DFT results

| Compound | Symmetry | Case | Theory | Remark | Result |
|---|---|---|---|---|---|
| As₂O₇SrZn | P2₁/c, #14 | holes | HSE06 + SOC | The holes are so heavy that they may hop rather than move in bands, which the calculation assumes | Seebeck coefficient (1e+18 cm⁻³ doping, 600 K) 812 μV K⁻¹; Seebeck coefficient (1e+19 cm⁻³ doping, 600 K) 614 μV K⁻¹; Seebeck coefficient (1e+20 cm⁻³ doping, 600 K) 415 μV K⁻¹; Seebeck coefficient (1e+21 cm⁻³ doping, 600 K) 217 μV K⁻¹ |
| Ag₂S₂Se₂SiSr | C2, #5 | electrons | HSE06 + SOC | - | Seebeck coefficient (1e+18 cm⁻³ doping, 600 K) -410 μV K⁻¹; Seebeck coefficient (1e+19 cm⁻³ doping, 600 K) -219 μV K⁻¹; Seebeck coefficient (1e+20 cm⁻³ doping, 600 K) -78 μV K⁻¹ |
| Cd₃STe₂ | P3m1, #156 | holes | r2SCAN + SOC | The undoped crystal's own electrons and holes change the coefficient by 10 μV/K or more up to 10¹⁸ per cm³ at 600 K and up to 10¹⁹ at 900 K, and the second set's often at heavier doping and lower temperature too. Those values, of which some even have their sign reversed, hang on the gap, and on giving electrons and holes the same relaxation time. r2SCAN usually makes a gap too narrow. HSE06 gives these bands a gap of 0.70 eV | Seebeck coefficient (1e+18 cm⁻³ doping, 600 K) 248 μV K⁻¹; Seebeck coefficient (1e+19 cm⁻³ doping, 600 K) 286 μV K⁻¹; Seebeck coefficient (1e+20 cm⁻³ doping, 600 K) 116 μV K⁻¹; Seebeck coefficient (1e+21 cm⁻³ doping, 600 K) 64 μV K⁻¹ |
| AgAsO₃ | C2/m, #12 | electrons | HSE06 + SOC | - | Seebeck coefficient (1e+18 cm⁻³ doping, 600 K) -433 μV K⁻¹; Seebeck coefficient (1e+19 cm⁻³ doping, 600 K) -240 μV K⁻¹; Seebeck coefficient (1e+20 cm⁻³ doping, 600 K) -85 μV K⁻¹ |
| BiAsTeSe2 | R3m | holes | HSE06 + SOC | - | Seebeck coefficient (1e+18 cm⁻³ doping, 600 K) 119 μV K⁻¹; Seebeck coefficient (1e+19 cm⁻³ doping, 600 K) 364 μV K⁻¹; Seebeck coefficient (1e+20 cm⁻³ doping, 600 K) 220 μV K⁻¹; Seebeck coefficient (1e+21 cm⁻³ doping, 600 K) 81 μV K⁻¹ |
| BaCaMgO₈Si₂Sr | P3m1, #156 | electrons | r2SCAN + SOC | - | Seebeck coefficient (1e+18 cm⁻³ doping, 600 K) -480 μV K⁻¹; Seebeck coefficient (1e+19 cm⁻³ doping, 600 K) -285 μV K⁻¹; Seebeck coefficient (1e+20 cm⁻³ doping, 600 K) -117 μV K⁻¹; Seebeck coefficient (1e+21 cm⁻³ doping, 600 K) -71 μV K⁻¹ |
| Au₂Ba₅O₈ | I4/mmm, #139 | electrons | HSE06 + SOC | - | Seebeck coefficient (1e+18 cm⁻³ doping, 600 K) -517 μV K⁻¹; Seebeck coefficient (1e+19 cm⁻³ doping, 600 K) -321 μV K⁻¹; Seebeck coefficient (1e+20 cm⁻³ doping, 600 K) -145 μV K⁻¹; Seebeck coefficient (1e+21 cm⁻³ doping, 600 K) -34 μV K⁻¹ |
| CdSSe₄Zn₄ | Imm2, #44 | electrons | HSE06 + SOC | - | Seebeck coefficient (1e+18 cm⁻³ doping, 600 K) -335 μV K⁻¹; Seebeck coefficient (1e+19 cm⁻³ doping, 600 K) -155 μV K⁻¹; Seebeck coefficient (1e+20 cm⁻³ doping, 600 K) -47 μV K⁻¹ |
| rock-salt PbTe | Fm3̄m, #225 | electrons | HSE06 + SOC | - | Seebeck coefficient (1e+18 cm⁻³ doping, 600 K) -125 μV K⁻¹; Seebeck coefficient (1e+19 cm⁻³ doping, 600 K) -177 μV K⁻¹; Seebeck coefficient (1e+20 cm⁻³ doping, 600 K) -82 μV K⁻¹ |
| BaSrTe2 | R-3m | electrons | HSE06 + SOC | - | Seebeck coefficient (1e+18 cm⁻³ doping, 600 K) -572 μV K⁻¹; Seebeck coefficient (1e+19 cm⁻³ doping, 600 K) -375 μV K⁻¹; Seebeck coefficient (1e+20 cm⁻³ doping, 600 K) -187 μV K⁻¹; Seebeck coefficient (1e+21 cm⁻³ doping, 600 K) -58 μV K⁻¹ |
| half-Heusler YPdSb | F-43m | electrons | HSE06 + SOC | - | Seebeck coefficient (1e+18 cm⁻³ doping, 600 K) -12 μV K⁻¹; Seebeck coefficient (1e+19 cm⁻³ doping, 600 K) -373 μV K⁻¹; Seebeck coefficient (1e+20 cm⁻³ doping, 600 K) -263 μV K⁻¹; Seebeck coefficient (1e+21 cm⁻³ doping, 600 K) -90 μV K⁻¹ |
| Ge₂O₆Sn | C2/c, #15 | holes | HSE06 + SOC | - | Seebeck coefficient (1e+18 cm⁻³ doping, 600 K) 786 μV K⁻¹; Seebeck coefficient (1e+19 cm⁻³ doping, 600 K) 588 μV K⁻¹; Seebeck coefficient (1e+20 cm⁻³ doping, 600 K) 391 μV K⁻¹; Seebeck coefficient (1e+21 cm⁻³ doping, 600 K) 201 μV K⁻¹ |